According to rSCAN, a neutral native arsenic interstitial in Al4 As3 Ga4 P5 [No. 25] (32-atom cell, from the pure elements) (remark: doubtful: it includes the strain energy of another functional's geometry) has an energy of formation of 3.8 eV.

At the mBEEF level, a neutral Te interstitial in K2Cd2STe2 [C2/m] (28-atom cell, from the pure elements) (remark: doubtful: it includes the strain energy of another functional's geometry) shows an energy of formation of 1.0 eV.